Task: estimate the r2SCAN result for orthorhombic NdPt (Pnma).
Answer: incompressibility 101 GPa